Computed values

* InAlP2 [P-4m2], +0.8% biaxial strain in the (001) plane: GFN1-xTB (tight binding) energy difference ΔE with respect to the unstrained lattice 0.793 meV/atom, average in-plane stress (tensile positive) 0.665 GPa
* orthorhombic barium orthosilicate [Pnma], (010) in-plane biaxial strain of +1.5%: GGA-PBEsol energy difference ΔE with respect to the unstrained lattice 2.852 meV/atom, average in-plane stress (tensile positive) 2.115 GPa
* 3C-SiC [F-43m], +3% shear strain between [001] and [110]: PET-OMAD-S (machine-learned potential) energy difference ΔE with respect to the unstrained lattice 6.464 meV/atom, shear stress 6.679 GPa
* InGaP2 [P3m1], +5.4% shear strain between [1-100] and [11-20]: PET-OMat-S (machine-learned potential) energy difference ΔE with respect to the unstrained lattice 7.463 meV/atom, shear stress 1.937 GPa
* CoFe₂Ni₄Pt [Pmmm], strained +2.25% in shear between [100] and [010]: EAM (force field) energy difference ΔE with respect to the unstrained lattice 1.829 meV/atom, shear stress 2.296 GPa
* Ag₂Se (silver selenide) [Fm3̄m], (001) in-plane biaxial strain of +1.2%: PBE+D3(BJ) energy difference ΔE with respect to the unstrained lattice 0.104 meV/atom, average in-plane stress (tensile positive) 0.128 GPa
* Mg2GeO4 [P-3m1], +1.6% uniaxial strain along [11-20], other dimensions held: PET-MAD-S 1.6+D3(BJ) (machine-learned potential) energy difference ΔE with respect to the unstrained lattice 1.574 meV/atom, σ_uniaxial (tensile > 0) 2.851 GPa
* Ba₃NbO₇Rh [I4mm], (100) in-plane biaxial strain of +2.4%: MACE-MPA-0 (machine-learned potential) energy difference ΔE with respect to the unstrained lattice 10.38 meV/atom, average in-plane stress (tensile positive) 4.171 GPa
* alpha-sodium aluminate, (0001) in-plane biaxial strain of -2.4%: PET-OMat-S (machine-learned potential) energy difference ΔE with respect to the unstrained lattice 14.39 meV/atom, average in-plane stress (tensile positive) -10.27 GPa
* WMoS4 [P-3m1], +1.5% biaxial strain in the (0001) plane, other dimensions held: GFN1-xTB (tight binding) energy difference ΔE with respect to the unstrained lattice 5.163 meV/atom, average in-plane stress (tensile positive) 3.092 GPa
* AlGaInSb₃ [P3m1], +1.5% biaxial strain in (0001), no Poisson relaxation: PET-OMat-S (machine-learned potential) energy difference ΔE with respect to the unstrained lattice 4.576 meV/atom, average in-plane stress (tensile positive) 1.468 GPa
* GeO₄Si [Cmmm], (001) in-plane biaxial strain of +1.6%: GGA-PBEsol energy difference ΔE with respect to the unstrained lattice 5.317 meV/atom, average in-plane stress (tensile positive) 6.407 GPa
* GaInSSe [P3m1], (0001) in-plane biaxial strain of +1.2%: MACE-MPA-0+D3(BJ) (machine-learned potential) energy difference ΔE with respect to the unstrained lattice 2.353 meV/atom, average in-plane stress (tensile positive) 1.198 GPa
* Al₃AsIn₅P₇ [Cm], +3% biaxial strain in (001), no Poisson relaxation: GFN1-xTB (tight binding) energy difference ΔE with respect to the unstrained lattice 19.10 meV/atom, average in-plane stress (tensile positive) 3.916 GPa
* vacancy-ordered double perovskite cesium tin(IV) iodide, ε_[111] = +1%, uniaxial: GGA-PBE energy difference ΔE with respect to the unstrained lattice 0.151 meV/atom, σ_uniaxial (tensile > 0) 0.106 GPa
* HfN₄Nb₃ [Pmm2], (010) in-plane biaxial strain of -0.75%: PET-MAD-S 1.6 (machine-learned potential) energy difference ΔE with respect to the unstrained lattice 2.208 meV/atom, average in-plane stress (tensile positive) -4.468 GPa
* CoNiSi₂ [P2₁], uniaxially strained by +2% along [001], zero transverse strain: MACE-MPA-0 (machine-learned potential) energy difference ΔE with respect to the unstrained lattice 4.184 meV/atom, σ_uniaxial (tensile > 0) 5.875 GPa
* PbSnO2 [R3m], -1.5% biaxial strain in the (0001) plane: DFT-LDA energy difference ΔE with respect to the unstrained lattice 3.296 meV/atom, average in-plane stress (tensile positive) -2.054 GPa
* Si2GeO6 [C2], +1.5% biaxial strain in the (001) plane: GGA-PBE energy difference ΔE with respect to the unstrained lattice 1.290 meV/atom, average in-plane stress (tensile positive) 1.102 GPa
* HfN₂Nb [P4/mmm], ε_[100] = -1%, uniaxial: PET-OMat-S (machine-learned potential) energy difference ΔE with respect to the unstrained lattice 0.795 meV/atom, σ_uniaxial (tensile > 0) -2.346 GPa
* GaIn₃N₄ [Pm], ε_[010] = -0.8%, uniaxial: PET-OMat-S (machine-learned potential) energy difference ΔE with respect to the unstrained lattice 0.484 meV/atom, σ_uniaxial (tensile > 0) -1.340 GPa
* HfS₂Se₂Zr, freestanding sheet, -2% equibiaxial in-plane strain: optB86b-vdW energy difference ΔE with respect to the unstrained lattice 9.432 meV/atom, avg. in-plane σ_2D (tension > 0) -1.942 N/m
* Al₂As₅Ga₄P [Cm], (100) in-plane biaxial strain of +3%: PET-OMat-S (machine-learned potential) energy difference ΔE with respect to the unstrained lattice 18.09 meV/atom, average in-plane stress (tensile positive) 3.972 GPa
* GeSn [R3̄m], ε_[112̄0] = +1.5%, uniaxial: GFN1-xTB (tight binding) energy difference ΔE with respect to the unstrained lattice 1.145 meV/atom, σ_uniaxial (tensile > 0) 0.868 GPa
* Co₂CuNi₂ [R3̄m], (0001) in-plane biaxial strain of -1.5%: EAM (force field) energy difference ΔE with respect to the unstrained lattice 6.016 meV/atom, average in-plane stress (tensile positive) -5.979 GPa
* Cd₂MgO₆Zn₃ [C222], strained +4.5% in shear between [100] and [010]: SevenNet-0 (machine-learned potential) energy difference ΔE with respect to the unstrained lattice 4.591 meV/atom, shear stress 2.370 GPa
* Cu₂O (cuprous oxide) [Pn3̄m], ε_[111] = -1.5%, uniaxial: rigid-ion Morse (force field) energy difference ΔE with respect to the unstrained lattice 0.532 meV/atom, σ_uniaxial (tensile > 0) -0.879 GPa
* CoTe (cobalt(II) telluride) [P6₃/mmc], (0001) in-plane biaxial strain of -0.75%: MACE-MPA-0 (machine-learned potential) energy difference ΔE with respect to the unstrained lattice 1.382 meV/atom, average in-plane stress (tensile positive) -1.683 GPa
* Nb3MoSe8 [Pmm2], -3% biaxial strain in the (010) plane: GGA-PBE (remark: doubtful: it includes the strain energy of another functional's geometry) energy difference ΔE with respect to the unstrained lattice 29.17 meV/atom
* Mo4S2SeTe5 [P3m1], +2% uniaxial strain along [11-20], other dimensions held: rev-vdW-DF2 energy difference ΔE with respect to the unstrained lattice 3.619 meV/atom, σ_uniaxial (tensile > 0) 2.701 GPa
* rock-salt CdS [Fm-3m], +4.5% biaxial strain in the (001) plane: MACE-MPA-0 (machine-learned potential) energy difference ΔE with respect to the unstrained lattice 24.86 meV/atom, average in-plane stress (tensile positive) 3.694 GPa
* C₅Si₄Sn [Imm2], (001) in-plane biaxial strain of +1%: MACE-MPA-0 (machine-learned potential) energy difference ΔE with respect to the unstrained lattice 2.323 meV/atom, average in-plane stress (tensile positive) 3.195 GPa